DFT results

formula & system & method & remark & result \\
\hline
gas-phase reaction SiF4(CO) → SiF4 + CO & - & ωB97M(2)//PBE0-D3(BJ) & not checked against measurements; a ligand is only loosely held & bond dissociation enthalpy (BDE) at 298 K 2.8 kJ mol⁻¹ \\
amorphous InGaZnO4 (cooled at 3 K/ps) & nearest metal to an H on metal at an O vacancy holding two H (charge 0) & r2SCAN meta-GGA & such values missed their lab check, which had only other elements; a learned potential made the glass; some sites include a lasting rearrangement of the glass & ¹¹⁵In C_Q magnitude (mean of 5 In sites) 290 MHz; smallest ¹¹⁵In NMR quadrupolar coupling magnitude C_Q among 5 sites where the atom in question is indium 155 MHz; highest absolute value of C_Q(¹¹⁵In) across 5 sites occupied by indium 401 MHz; standard deviation (1σ) of the magnitude of the ¹¹⁵In quadrupolar coupling constant C_Q over 5 In sites 102 MHz \\
amorphous InGaZnO_x (In/Ga/Zn molar ratio 2/1/1) & O atom (bonded to 2 Ga and 1 Zn; 2.99 Å from the defect) at interstitial H (charge -1; as H on metal; nearest metals Zn at 1.7 Å, Zn at 1.7 Å, In at 2.5 Å, Ga at 3.0 Å and Zn at 3.2 Å) & LAK on r2SCAN geometries & such values missed their lab check; a learned potential made the glass; usually not the lowest form at this charge & ¹⁷O quadrupole coupling C_Q (eQV_zz/h) 4.69 MHz \\
(101) surface of α-cristobalite SiO$_{2}$ with 4.9 Si–H bonds per nm² & tricarbonyl(trimethylenemethane)ruthenium adsorbed, surface cell area 1.63 nm², p = 10 Pa & transition-state theory on ωB97M-V//r2SCAN+rVV10 & not checked against measurements & log₁₀ of the equilibrium fractional surface coverage of the undissociated molecule at 250 °C, reactions excluded -9.3 \\